DFT results

Calculations on a surface Ru atom (bonded to H and 9 Ru, and to Si of the adsorbate; 0.1 Å above the adsorbate-free surface's top heavy atom; one of 3 alike) beside reacted SiH4 (split into SiH (on Ru) and 3 × H (on Ru)) on pristine ruthenium (0001) substrate (θ = 0.99 nm⁻²) with r2SCAN ΔSCF on r2SCAN+rVV10 geometries (remark: its lab check passed, but had no case like this; other products may be lower) yield a Ru 3d5/2 binding energy (referenced to the Fermi level, calibrated to one measured line) of 279.64 eV, a Ru 3d5/2 core-level shift with respect to the substrate line of -0.36 eV, a Ru 3d5/2 initial-state shift vs. the substrate line of -0.37 eV and a relaxation contribution to the Ru 3d5/2 chemical shift with respect to the substrate peak of 0.01 eV.